## MgNaF<sub>3</sub> (R3c, no. 161)
DFT (r2SCAN) results
optical dielectric constant: 1.89
frequency of the lowest-lying optic mode at the zone centre: 91 1/cm
top of the phonon spectrum at Γ with the LO–TO correction applied: 599 1/cm
mean polar phonon frequency: 144 1/cm

## Tl<sub>2</sub>TeBr<sub>6</sub> (Fm-3m, no. 225)
r2SCAN+rVV10 results
magnetic moment: 0.00 Bohr magnetons per atom

## Sn<sub>2</sub>InYb<sub>2</sub> (P4bm, no. 100)
a learned potential, quasi-harmonic to first order, on a structure that the potential relaxed and DFT didn't results
mean linear thermal expansivity at room temperature calculated with a machine-learned force field (MLFF): 18.0 ppm/°C
MLIP-predicted mode-averaged Gruneisen parameter at room temperature: 1.52
constant-volume temperature derivative of pressure at room temperature from a machine-learned force field: 2.28 MPa/K
a-axis CTE at room temperature (MLIP): 23.9 ppm/°C
linear thermal expansion coefficient along the b axis at room temperature from a machine-learned potential: 23.9 ppm/°C
axial thermal expansivity (1/c)(dc/dT) at room temperature from an ML potential: 6.0 ppm/°C

## Cu<sub>2</sub>LiP<sub>2</sub> (I4/mmm, no. 139)
r2SCAN+rVV10 results
magnetic moment: 0.00 Bohr magnetons per atom

## RuTe<sub>2</sub> (Pa-3, no. 205), element: Te
PBEsol, harmonic results
1D u<sub>rms</sub> (Te, 298 K, PBEsol): 0.061 angstrom

## NbRe (Pm-3m)
DFT (r2SCAN) results
mass density: 14.27 g/cm^3
formation energy with respect to competing phases: -84 meV per atom
cohesion energy: 7.34 eV atom⁻¹
electronic DOS g(E<sub>F</sub>): 0.22 per eV per atom
measured: Nb0.5Re0.5 (alloy, σ, P42/mnm): density = 14.4 g/cm³

## Sn<sub>2</sub>ZrF<sub>8</sub> (C2, no. 5)
hybrid DFT (HSE06) results
theoretical min. direct gap: 5.81 eV

## monoclinic Ga2S3 (Cc)
DFT (r2SCAN) results
optical dielectric constant: 5.47
frequency of the lowest-lying optic mode at the zone centre: 74 1/cm
top of the phonon spectrum at Γ with the LO–TO correction applied: 432 1/cm
measured: Ga2S3 (γ, F-43m): electronic permittivity = 5.8 (298 K, infrared reflectivity)

## anti-Ruddlesden-Popper Ca<sub>4</sub>P<sub>2</sub>O
r2SCAN+rVV10 results
E<sub>form</sub>: -1.93 eV atom⁻¹

## KTlO2 (R-3m)
DFT (r2SCAN) results
E<sub>form</sub>: -1.18 eV atom⁻¹

## AlPaWO7 (R3m)
DFT (r2SCAN) results
theoretical energy band gap: 3.70 eV

## Ag<sub>6</sub>BaAs<sub>2</sub> (P4/mmm, no. 123)
DFT (r2SCAN) results
ρ(300 K): 37.0 μΩ-cm

## CoHf<sub>2</sub>P (Pmmn, no. 59)
DFT (r2SCAN) results
E<sub>form</sub>: -0.94 eV atom⁻¹

## InPt<sub>2</sub>Rb<sub>4</sub> (R-3m, no. 166)
r2SCAN+rVV10 results
E<sub>form</sub>: -0.01 eV atom⁻¹

## 2H-TaNaS<sub>2</sub>, temperature: 300
Boltzmann equation in r2SCAN results
average κ<sub>L</sub> at room temperature (BTE, r2SCAN): 19.32 W/m·K

## Ti<sub>2</sub>Pb<sub>3</sub>O<sub>7</sub> (Pmmn, no. 59)
r2SCAN+rVV10 results
magnetic moment: 0.00 Bohr magnetons per atom

## K2ZrTeO6 (Fm-3m)
G0W0 with spin-orbit coupling results
theoretical energy band gap: 4.87 eV

## Sr<sub>6</sub>Si<sub>2</sub>NH (C2/m, no. 12)
DFT (r2SCAN) results
electron effective mass: 0.34 mₑ

## Be<sub>2</sub>MgCl<sub>6</sub> (P-1, no. 2)
r2SCAN+rVV10 results
mass density: 2.31 g/cm^3
formation energy with respect to competing phases: 59 meV per atom
cohesion energy: 3.76 eV atom⁻¹

## LiB<sub>3</sub> (I4/mcm, no. 140)
DFT (r2SCAN) results
r2SCAN high-frequency relative permittivity: 6.44

## BiMnNa (Cmcm, no. 63)
hybrid DFT (HSE06) results
theoretical energy band gap: 0.82 eV

## Pt<sub>2</sub>IrB<sub>3</sub> (P-3m1, no. 164)
time-dependent LDA results
energy loss at the strongest EEL peak by time-dependent density functional theory: 29.9 eV

## PbMgSb2I4 (P3m1)
r2SCAN+rVV10 results
magnetic moment: 0.00 Bohr magnetons per atom

## Tc<sub>4</sub>Mo<sub>3</sub>Zr (Im-3m, no. 229)
DFT (PBEsol) results
mass density: 10.49 g/cm^3
electronic DOS g(E<sub>F</sub>): 0.85 per eV per atom